Calculated properties

gaseous In(SiMe3)Cl2, name: dichloro(trimethylsilyl)indium by binary-encounter-Bethe (BEB) theory on Hartree-Fock orbitals with an ωB97M-V threshold (remark: this method missed its lab check) => maximum total EI cross section 21.3 Å²
(0001)-oriented wurtzite-phase ZnO, surface-hydroxylated to 5.6 bridging OH groups/nm², C atom (in C2H5Zn; bonded to 2 H, C and Zn) of reacted ZnEt2 (split into C2H5Zn (on O) and C2H5 (on Zn)), 0.92 nm⁻² coverage by HSE06 ΔSCF on r2SCAN+rVV10 geometries (remark: not checked against measurements; the slab has an unscreened polarization field; other products may be lower) => C 1s chemical shift relative to C bonded to 2 H, C and Zn in gas-phase Zn(C2H5)2 -2.61 eV
hydroxylated monoclinic HfO2(001), with 7.6 bridging OH per nm², loss peak (mostly the O-H stretch of hydrogen-bonded OH bonded to two Hf) in the infrared difference spectrum (after less before, reacting groups only, field normal to the surface, 20 cm-1 line width) of the step O-H* + O-HfCl3* → (O)2HfCl2* + HCl (earlier: HfCl4 binds at O-H and loses Cl as HCl; one surface proton had also moved), 1.1 nm² cell by r2SCAN+rVV10 (remark: not checked against measurements; the product may have lower forms) => I_IR lost per cell (one line of equal height) 4.5 km/mol
amorphous Ga-Zn oxide (Ga:Zn = 5:1), Ga atom (bonded to 5 O; to 4 O without the defect; 2.44 Å from the defect) at interstitial H (charge -1; as a hydroxyl; nearest metals Ga at 2.4 Å, Ga at 2.6 Å, Zn at 2.7 Å, Ga at 3.0 Å and Ga at 3.2 Å) by HSE06 on r2SCAN geometries (remark: such values missed their lab check; a learned potential made the glass; metals trap two of the electrons; includes a lasting rearrangement of the glass) => ⁷¹Ga quadrupolar coupling constant C_Q 10.3 MHz